(0 0 1) Ru2Rh surface (C2/c), 10.6 Å thin film by DFT-LDA => average DOS within approximately ±0.2 eV of the Fermi level 1.198 states/eV per atom
NbWSe4 (Cm) by optB88-vdW => average DOS within approximately ±0.2 eV of the Fermi level 0.516 states/eV per atom
(0 0 1) WMo surface (Imma), 4.5 Å thin film by DFT (PBE) (remark: doubtful) => average DOS within approximately ±0.2 eV of the Fermi level 0.868 states/eV per atom
(10-10) molybdenum mononitride surface (P6_3/mmc), 9.8 Å thin film by DFT (PBEsol) => average DOS within approximately ±0.2 eV of the Fermi level 0.508 states/eV per atom
Fe2Ni3 (Immm), (001) surface, 19.0 Å film by DFT-LDA => average DOS within approximately ±0.2 eV of the Fermi level 0.981 states/eV per atom, DOS spin polarization near E_F -65.89 %, maximum local spin moment 2.650 μB
PbSi2Ge3 (I-4m2) by DFT (PBE) (remark: doubtful) => average DOS within approximately ±0.2 eV of the Fermi level 0.080 states/eV per atom
ZrCuInBi (P4/nmm), (100) surface, 4.2 Å film by optB88-vdW => average DOS within approximately ±0.2 eV of the Fermi level 0.506 states/eV per atom
wolfram, (110)-oriented film, t ≈ 11 Å, outermost W atoms replaced with Ag by DFT (PBEsol) => average DOS within approximately ±0.2 eV of the Fermi level 0.669 states/eV per atom
Pd5Cu2 (C2/m) by DFT-LDA => average DOS within approximately ±0.2 eV of the Fermi level 1.156 states/eV per atom
(1 0 0) TiPtSi2 surface (Pmn2_1), 8.1 Å thin film by DFT (PBE) => average DOS within approximately ±0.2 eV of the Fermi level 0.482 states/eV per atom
Re3Co (P6_3/mmc) by DFT (PBEsol) => average DOS within approximately ±0.2 eV of the Fermi level 0.874 states/eV per atom
InGaBiI (P6_3mc) by DFT (PBE) (remark: doubtful) => average DOS within approximately ±0.2 eV of the Fermi level 0.100 states/eV per atom
(1 1 0) LiCdPtSn surface (F-43m), 6.9 Å thin film by r2SCAN meta-GGA (remark: doubtful) => average DOS within approximately ±0.2 eV of the Fermi level 0.359 states/eV per atom
(0 1 0) Ti2NbN3 surface (Immm), 8.6 Å thin film by DFT-LDA => average DOS within approximately ±0.2 eV of the Fermi level 0.527 states/eV per atom
TiCoSi4 (Amm2), (010) surface, 5.2 Å film by r2SCAN meta-GGA => average DOS within approximately ±0.2 eV of the Fermi level 0.442 states/eV per atom
(1 0 0) gallium bismide surface (P4/nmm), 9.3 Å thin film by DFT (PBE) => average DOS within approximately ±0.2 eV of the Fermi level 0.424 states/eV per atom
(0 1 0) titanium monosilicide surface (Cmmm), 10.3 Å thin film by SCAN => average DOS within approximately ±0.2 eV of the Fermi level 0.619 states/eV per atom
HfTiSi2 (Pmn2_1) by revPBE => average DOS within approximately ±0.2 eV of the Fermi level 0.272 states/eV per atom
(0 1 0) Ni2GeSi surface (P2_1/m), 3.4 Å thin film by DFT (PBEsol) => average DOS within approximately ±0.2 eV of the Fermi level 0.648 states/eV per atom
aluminium, (311)-oriented film, t ≈ 11 Å, outermost Al atoms replaced with In by optB86b-vdW (remark: doubtful) => average DOS within approximately ±0.2 eV of the Fermi level 0.342 states/eV per atom
(10-11) indium metal surface (R-3m), 14.4 Å thin film by PW91 (remark: doubtful) => average DOS within approximately ±0.2 eV of the Fermi level 0.571 states/eV per atom
cobalt monoaluminide, (100)-oriented film, ≈8-Å-thick layer, indices in the ordered crystal's lattice basis by WC => average DOS within approximately ±0.2 eV of the Fermi level 1.021 states/eV per atom, DOS spin polarization near E_F -34.96 %, maximum local spin moment 1.099 μB
MnSe2 (Pa-3), (001) surface, 11.6 Å film by DFT (PBEsol) (remark: not the ground state) => average DOS within approximately ±0.2 eV of the Fermi level 0.704 states/eV per atom, DOS spin polarization near E_F -79.06 %, maximum local spin moment 2.946 μB
(0 1 0) NbMo surface (Cmmm), 13.8 Å thin film by DFT (PBE) => average DOS within approximately ±0.2 eV of the Fermi level 0.806 states/eV per atom
(0 0 1) orthorhombic PdSn surface, 12.6 Å thin film by r2SCAN+SOC => average DOS within approximately ±0.2 eV of the Fermi level 0.431 states/eV per atom
ε-dititanium nitride by DFT-LDA => average DOS within approximately ±0.2 eV of the Fermi level 0.475 states/eV per atom
(1 0 0) Au3CuSn4 surface (C2/m), 5.4 Å thin film by revPBE+D3(BJ) => average DOS within approximately ±0.2 eV of the Fermi level 0.484 states/eV per atom
hcp Ru (P63/mmc), (0001) surface, 12.9 Å film by DFT-LDA => average DOS within approximately ±0.2 eV of the Fermi level 1.026 states/eV per atom
ε-Cu3Sn (Pmmn) by DFT (PBE) => average DOS within approximately ±0.2 eV of the Fermi level 0.262 states/eV per atom
(10-10) AuCuSn2 surface (P-3m1), 3.7 Å thin film by rev-vdW-DF2 => average DOS within approximately ±0.2 eV of the Fermi level 0.567 states/eV per atom
(0 0 1) titanium surface (Fm-3m), 10.3 Å thin film by DFT (PBE) => average DOS within approximately ±0.2 eV of the Fermi level 1.985 states/eV per atom
(1 1 0) Mo3MnAl2 surface (P4mm), 4.4 Å thin film by DFT (PBEsol) (remark: doubtful) => average DOS within approximately ±0.2 eV of the Fermi level 0.933 states/eV per atom